Simulation summary

Compound	Symmetry	System	Functional	Remark	Result
Rh2AlSi2	#164	-	LDA	-	density of states within about 0.2 eV of the Fermi energy 0.222 states/eV per atom
Pt2CuGa	#65	-	rev-vdW-DF2	-	density of states within about 0.2 eV of the Fermi energy 0.324 states/eV per atom; mean Fermi velocity ⟨vF⟩ 7.270 10⁵ m/s
PtLiZn	I4mm	on the lattice of PtAuZn	SCAN	-	density of states within about 0.2 eV of the Fermi energy 0.250 states/eV per atom; mean Fermi velocity ⟨vF⟩ 9.251 10⁵ m/s
Zr2MoMg	#123	-	WC	-	density of states within about 0.2 eV of the Fermi energy 0.968 states/eV per atom; mean Fermi velocity ⟨vF⟩ 3.174 10⁵ m/s
CdTi2Mo	#123	in the MgTi2Mo lattice	PBEsol	-	density of states within about 0.2 eV of the Fermi energy 0.971 states/eV per atom; mean Fermi velocity ⟨vF⟩ 2.965 10⁵ m/s; Drude plasma energy ħω_p averaged over directions 4.011 eV; intraband plasma frequency ωp (E ∥ ab) 3.972 eV; product of resistivity and electron mean free path, averaged over directions 10.57 10⁻¹⁶ Ω m²; (ρλ)_ab 10.44 10⁻¹⁶ Ω m²
TiCu5	Cmmm	-	BEEF-vdW	-	density of states within about 0.2 eV of the Fermi energy 0.827 states/eV per atom
ScAlGe	#63	-	WC	-	density of states within about 0.2 eV of the Fermi energy 0.316 states/eV per atom
InGa2PBi2	#119	-	vdW-DF3-opt1	-	density of states within about 0.2 eV of the Fermi energy 0.161 states/eV per atom
Ag3Ga	P-6m2	-	r2SCAN	-	density of states within about 0.2 eV of the Fermi energy 0.244 states/eV per atom; mean Fermi velocity ⟨vF⟩ 10.68 10⁵ m/s; Hill-averaged shear modulus GH 29.24 GPa; VRH Young's modulus 79.79 GPa; c11 132.5 GPa; c12 82.00 GPa
CaPtGeSi2	I4mm	-	mBEEF	-	density of states within about 0.2 eV of the Fermi energy 0.263 states/eV per atom
IrNiSi4	#166	-	r2SCAN	-	density of states within about 0.2 eV of the Fermi energy 0.181 states/eV per atom; Drude plasma energy ħω_p averaged over directions 5.090 eV; intraband plasma frequency ωp (E ∥ ab) 5.270 eV; c-axis Drude plasma frequency 4.710 eV; product of resistivity and electron mean free path, averaged over directions 17.34 10⁻¹⁶ Ω m²; (ρλ)_ab 16.44 10⁻¹⁶ Ω m²
HfTi3C2N2	I4/mmm	-	r²SCAN+D3(BJ)	-	density of states within about 0.2 eV of the Fermi energy 0.307 states/eV per atom
MoZr2C3	#156	-	HSE06	-	density of states within about 0.2 eV of the Fermi energy 0.443 states/eV per atom; Hill-averaged shear modulus GH 47.68 GPa; VRH Young's modulus 131.7 GPa; c11 262.8 GPa; c12 152.6 GPa; c13 131.9 GPa
SrCuGe3	#107	-	PBEsol	-	density of states within about 0.2 eV of the Fermi energy 0.236 states/eV per atom; Drude plasma energy ħω_p averaged over directions 5.243 eV; intraband plasma frequency ωp (E ∥ ab) 6.207 eV; c-axis Drude plasma frequency 2.324 eV; product of resistivity and electron mean free path, averaged over directions 18.42 10⁻¹⁶ Ω m²; (ρλ)_ab 13.58 10⁻¹⁶ Ω m²
W3Ge5As	#5	-	r²SCAN+SOC	-	density of states within about 0.2 eV of the Fermi energy 0.320 states/eV per atom
Ca2NiAuN	P4/mmm	-	OFR2	doubtful: the average over energy may be far from the value at the Fermi level itself, and can even change the other way	density of states within about 0.2 eV of the Fermi energy 0.469 states/eV per atom
CuGeSbTe	#160	+1.2% shear, axes [0001] and [11-20]	r²SCAN+SOC	-	density of states within about 0.2 eV of the Fermi energy 0.175 states/eV per atom; mean Fermi velocity ⟨vF⟩ 4.760 10⁵ m/s
BaPtInSn2	#44	under biaxial strain of -1.6% in the (001) plane	r2SCAN	-	density of states within about 0.2 eV of the Fermi energy 0.380 states/eV per atom; strain energy 4.047 meV atom⁻¹; mean in-plane stress σ∥ (positive = tensile) -1.483 GPa
La2Ru2GeSi	#99	-	LDA	-	density of states within about 0.2 eV of the Fermi energy 0.738 states/eV per atom
NbO	#221	under biaxial strain of +1% in the (110) plane	HSE06	-	density of states within about 0.2 eV of the Fermi energy 0.233 states/eV per atom; strain energy 4.000 meV atom⁻¹; mean in-plane stress σ∥ (positive = tensile) 5.217 GPa
YC	#63	in the YB lattice	HSE03	-	density of states within about 0.2 eV of the Fermi energy 0.457 states/eV per atom; mean Fermi velocity ⟨vF⟩ 4.923 10⁵ m/s
BaMg2Cu	#160	-	r2SCAN	-	density of states within about 0.2 eV of the Fermi energy 0.653 states/eV per atom; mean Fermi velocity ⟨vF⟩ 4.932 10⁵ m/s; Drude plasma energy ħω_p averaged over directions 4.423 eV; intraband plasma frequency ωp (E ∥ ab) 4.959 eV; c-axis Drude plasma frequency 3.083 eV; product of resistivity and electron mean free path, averaged over directions 15.53 10⁻¹⁶ Ω m²
TaTiC2	#59	-	WC	-	density of states within about 0.2 eV of the Fermi energy 0.289 states/eV per atom
PtAg	#221	-	r2SCAN	-	density of states within about 0.2 eV of the Fermi energy 1.110 states/eV per atom; mean Fermi velocity ⟨vF⟩ 3.378 10⁵ m/s